Computed values

Crystal & Space group & Case & Functional & Remark & Result \\
\hline
densified amorphous SiO2 & - & one CH4 molecule, at one cell's bottleneck, in a ring of 10 Si and 10 O atoms, centred 2.04 Å from the nearest atom of the undisturbed glass, closest contact H to O 2.18 Å & transition-state theory on r2SCAN+rVV10 & not checked against measurements; the glass is a bond-switching model; uncertain by an order of magnitude or more; a real film may be far more permeable & log10 of the permeability in mol/(m s Pa) (that cell's, dilute gas, 25 °C) -51.7; log10 of the permeability in mol/(m s Pa) (that cell's, dilute gas, 200 °C) -38.3; log10 of the permeability in mol/(m s Pa) (that cell's, dilute gas, 400 °C) -31.4; log10 of the permeability in mol/(m s Pa) (that cell's, dilute gas, 900 °C) -24.4 \\
gas-phase O-loss channel [TeO$_3$]⁺ → [TeO$_2$]⁺ + O & - & - & ωB97M-V//ωB97X-D3(BJ) & not checked against measurements; unsure, as CCSD(T) disagrees; spin-contaminated & dissociation energy at 0 K 1.02 eV \\
porous low-k organosilicate glass (SiCOH) with two methyl groups per three Si atoms (simulated as Si$_{27}$C$_{18}$O$_{45}$H$_{54}$) & - & reaction Si-O + H2O → Si-OH + H-O of one molecule with one Si-O bond, at the bond with the lowest TS energy found & r2SCAN on r2SCAN+rVV10 geometries & barely checked against measurements; the glass is a bond-switching model; probably about 0.2 eV too low, to judge by coupled cluster on molecules & activation barrier (from the molecule's lowest state beside the bond) 1.41 eV \\
the gas-phase reaction Zr(MeCp)2Me(OMe) + NH3 → Zr(MeCp)2(NH2)(OMe) + CH4 & - & - & PBE0-D3(BJ) & - & magnitude of the transition state's imaginary frequency 1341 cm-1; N-H distance in the transition state (breaking bond) 1.316 Å; Zr-C distance in the transition state (breaking bond) 2.588 Å; C-H distance in the transition state (forming bond) 1.384 Å; Zr-N distance in the transition state (forming bond) 2.309 Å \\
the gas-phase reaction Ti(CH3CH(CH3)O)4 → Ti(CH3CH(CH3)O)3(CH3) + CH3CHO & - & - & RPBE//PBE0-D3(BJ) & the same calculation in ωB97M-V missed its lab check on main-group barriers & activation enthalpy at 298 K (one step) 221.9 kJ/mol \\
gas-phase dissociative ionization e⁻ + InH3(SMe2) → InH2(SMe2)⁺ + H + 2 e⁻ & - & - & ωB97M-V//ωB97X-D3(BJ) & not checked against measurements & thermochemical threshold energy at 0 K 8.70 eV \\
amorphous Al$_2$O$_3$ surface at a coverage of 7.2 OH per nm² & - & intact adsorbed PhSH, areal coverage of 0.90 per square nanometer & r2SCAN on r2SCAN+rVV10 geometries & one small patch, and a learned potential made the glass; the surface is metastable, as it has a lower form & shift of the vacuum level by the adsorbate (relative to the adsorbate-free surface) -0.40 eV \\
the aqueous cleavage of the Si-H bond of SiHF2-H by water & - & 3 further explicit waters, in pure water, associative path & ωB97M-V/SMD//B3LYP-D4 & this method missed its lab check; a structure keeps a stray imaginary mode & Gibbs energy of the intermediate relative to the separated reactants (adduct, 25 °C) 21.8 kJ/mol \\
amorphous ternary oxide containing indium and gallium in a mole ratio of 1 to 5 & - & Ga atom (bonded to 5 O; 3.91 Å from the defect) at interstitial H (charge -1; as a hydroxyl; nearest metals Ga at 2.4 Å, Ga at 2.4 Å, In at 2.5 Å, In at 2.6 Å and Ga at 3.0 Å) & LAK on r2SCAN geometries & such values missed their lab check; a learned potential made the glass; metals trap two of the electrons, and in HSE06 such forms are almost never as stable as charge +1 & quadrupole coupling C_Q of ⁷¹Ga 6.7 MHz \\
zinc-blende GaAs & F-43m & interstitial Fe, charge +1, 3 unpaired electrons, no free-carrier scattering, 1e20 defects/cm³ & PBEsol (partly with r2SCAN force constants) + T-matrix and Boltzmann transport & the same calculation in r2SCAN missed its lab check on dopants that give free carriers; the defect's scattering is probably a little low; leaves out scattering by the defect's spin or reorientation; rough, as an atom is too loosely held to be harmonic; sensitive to a small gap between the defect's levels & reduction of the lattice thermal conductivity at 300 K 51 %; added thermal resistivity at 300 K 29 m K/kW \\
gas-phase ion-pair formation e⁻ + MoO(Me-amd) → MoO⁺ + Me-amd⁻ + e⁻ & - & Me-amd: N,N'-dimethylacetamidinato & r2SCAN-D4//ωB97X-D3(BJ) & not checked against measurements; a ground state's spin is unsure & thermochemical threshold energy at 0 K 10.49 eV \\
isolated neutral Cl–Ca diatomic system & - & pair energy minus the sum of the isolated-atom energies, lowest state found & scalar-relativistic PBE0 & not checked against measurements & interaction energy (1.6 Å apart) 6.141 eV; interaction energy (1.8 Å apart) 0.052 eV; interaction energy (2 Å apart) -2.881 eV \\
gas-phase dissociative ionization e⁻ + Rh(MeCp)(C4H6) → Rh(MeCp) + 1,3-C4H6⁺ + 2 e⁻ & - & ligand: butadiene & ωB97M-V//ωB97X-D3(BJ) & not checked against measurements & thermochemical threshold energy at 0 K 11.89 eV \\
amorphous oxide with a metal composition of In:Ga:Zn = 1:3:2 & - & Ga atom (bonded to 5 O; 3.69 Å from the defect) at an O vacancy holding one H (charge +1; as H on metal; the missing O was bonded to 1 In, 1 Ga and 1 Zn; nearest metals Zn at 1.7 Å, Ga at 2.0 Å, In at 2.6 Å, Ga at 3.1 Å and Ga at 3.2 Å) & DFT (r2SCAN) & not checked against measurements; a learned potential made the glass; without the cell's charged background, about 0.2 eV higher per unit of positive charge; with the core hole its sign may differ & initial-state Ga 1s binding-energy shift (relative to its element's mean in the defect-free film) 0.25 eV; initial-state Ga 1s binding-energy shift (relative to the same atom without the defect) 0.29 eV \\
zinc-blende ZnSe & - & N on the Se site neighboring H in an interstitial position, charge 0, C3v symmetry, local vibrational mode: the highest of 4, mainly a stretch of N-H & HSE06 at r2SCAN's lattice & - & harmonic wavenumber (64-site cell, one k-point) 3440 cm-1 \\
a Si dangling bond (backed by two O and one Si) near the interface of SiO2 on Si(111) & - & 1.4 Å into the amorphous SiO2 from interface 1, total charge 0, reaction: Si• + NH3 → Si-NH2 + H & DFT (r2SCAN) & one path at one site in one model; the released atom ends up bonded, not free; an end point may not be fully relaxed; the path dips below its end; not checked against measurements & energy of the final state relative to the neutral dangling bond alone and NH3 in the gas -0.82 eV \\
gas-phase reaction Ge(NH2)2(NMe2)2 → Ge(NH2)2(NMe2) + NMe2 & - & - & r2SCAN-D4//PBE0-D3(BJ) & not checked against measurements & bond dissociation enthalpy at 298 K 266.8 kJ/mol \\
amorphous HfO2 with 6.7 OH per nm² & - & methoxo(methyl)bis(methylcyclopentadienyl)hafnium adsorbed on a full inhibitor layer of trimethoxy(propyl)silane (bound by Si(nPr)(OMe)3 + H* → SiC5H13O2* + CH4O; 2.5 per nm²), 1.19 nm² cell & r2SCAN+rVV10 & not checked against measurements; one patch of a glass that a learned potential made & molecular adsorption energy (negative if bound) -0.83 eV \\
amorphous InGaZnO$_4$ with a low mass density of 4.75 g cm⁻³ & - & O atom (bonded to 1 In and 3 Zn; 3.46 Å from the defect) at an O vacancy holding two H (charge +2; as one H on metal and a hydroxyl; the missing O was bonded to 2 In, 1 Ga and 1 Zn; nearest metals Zn at 2.0 Å, Ga at 2.1 Å, In at 2.6 Å, In at 2.7 Å and Ga at 3.3 Å) & DFT (r2SCAN) & such values missed their lab check; a learned potential made the glass & quadrupole coupling C_Q of ¹⁷O -1.68 MHz; field-gradient asymmetry η 0.39 \\
clean Ru(0001) surface & - & surface Ru atom (bonded to 9 Ru, and to Zn of the adsorbate; level with the adsorbate-free surface's top heavy atom; one of 3 alike) beside the adsorbed product of the step ZnEt2 → ZnEt* + Et*, areal coverage of 0.99 per square nanometer & r2SCAN+rVV10 & the product may have lower forms & shortest bond length Ru-Ru 2.58 Å; longest bond length Ru-Ru 2.75 Å; bond length Ru-Zn (to the adsorbate) 2.66 Å \\
gas-phase reaction cyclo[C(CH3)CH2CH2CH2CH] → cyclo[C(CH3)CH2CH2CHCH] + H & - & - & rev-vdW-DF2//PBE0-D3(BJ) & not checked against measurements & reaction enthalpy at 298 K 338.8 kJ/mol \\
gas-phase dissociative electron attachment e⁻ + B(vinyl)3 → B(vinyl)2 + C2H3⁻ & - & - & B2GP-PLYP-D3(BJ)//ωB97X-D3(BJ) & not checked against measurements; spin-contaminated & thermochemical threshold energy at 0 K 4.05 eV \\
O vacancy near the interface of SiO$_2$ on Si-strained Si$_{0.75}$Ge$_{0.25}$(110) & - & 2-coordinate site (bonded to Si) in a-SiO$_2$, 4.7 Å away from interface 2, electron chemical potential at the Si$_{0.75}$Ge$_{0.25}$ VBM, O$_2$ molecules as reservoir & HISS & one site in one model; not checked against measurements & formation energy (charge +2) 7.71 eV; formation energy (charge +1) 8.18 eV; formation energy (charge 0) 5.49 eV \\
the Σ11 (77-1)/(-5-57)[1-10] asymmetric tilt grain boundary in fcc Ir & - & - & RPBE & the same calculation in r2SCAN missed its lab check & grain boundary energy 1.401 J/m² \\
monoclinic zirconium(IV) oxide & - & S on the O site, 4e site, 3 Zr + 1 O neighbors, mean distance 2.21 Å & hybrid DFT (HSE06) & a charge may not be stable; the host's gap may be too narrow & transition level above valence band (0/-2) 5.25 eV; transition level below conduction band (0/-2) 0.01 eV \\
PbO⁺ + Cl + 2e⁻ channel in electron ionization of gaseous PbOCl & - & - & B2GP-PLYP-D3(BJ)//ωB97X-D3(BJ) & not checked against measurements & thermochemical threshold energy at 0 K 11.00 eV \\
CuAu-I ordered InGaAs$_2$ & - & In-site vacancy, chemically ordered alloy, most stable configuration at every charge state & hybrid DFT (HSE06) & not checked against measurements & lowest principal value of the elastic dipole (positive if it expands the crystal) (charge 0) -9.2 eV; middle principal value of the elastic dipole (positive if it expands the crystal) (charge 0) -8.3 eV; highest principal value of the elastic dipole (positive if it expands the crystal) (charge 0) -2.8 eV \\
the gas-phase ion-pair formation e⁻ + GeCl3(dmp) → GeCl2(dmp)⁺ + Cl⁻ + e⁻ & - & dmp: 3-dimethylaminopropyl & B2GP-PLYP-D3(BJ)//ωB97X-D3(BJ) & not checked against measurements & thermochemical threshold energy at 0 K 5.47 eV \\
P42/nmc tetragonal Hf$_{0.5}$Zr$_{0.5}$O$_2$, La on 18.8% of cation sites, compensating O vacancies on 4.69% of O sites & - & zero stress, one Hf$_{13}$Zr$_{13}$La$_6$O$_{61}$ special quasirandom structure (SQS) & r2SCAN+rVV10 & the tetragonal cell is distorted, and is tetragonal only on average; nearer to cubic than to tetragonal & density 7.869 g/cm³; effective polar phonon frequency 251 cm-1 \\
Se vacancy near the interface of amorphous HfO2 on monolayer WSe2 & - & 1.6 Å from interface 1 on the monolayer WSe$_2$ side, 3-fold W-coordinated site & HISS & one site in one model; the same calculation in HSE06 missed its lab check & effective correlation energy U (charge -1) 0.69 eV \\
amorphous In-Ga-Zn oxide (In:Ga:Zn = 4:2:3) & - & O atom (bonded to 1 In, 1 Ga and 2 Zn; 3.48 Å from the defect) at interstitial H (charge -1; as a hydroxyl; nearest metals In at 2.3 Å, Zn at 2.5 Å, In at 2.6 Å, Zn at 2.8 Å and In at 2.9 Å) & DFT (r2SCAN) & such values missed their lab check; a learned potential made the glass; metals trap two of the electrons, and in HSE06 such forms are almost never as stable as charge +1; includes a lasting rearrangement of the glass & quadrupole coupling C_Q of ¹⁷O -2.15 MHz; field-gradient asymmetry η 0.67 \\
the gas-phase dissociation YCl2(OiPr) → YCl2 + OiPr & - & - & B2GP-PLYP-D3(BJ)//ωB97X-D3(BJ) & not checked against measurements & bond dissociation energy at 0 K 5.14 eV \\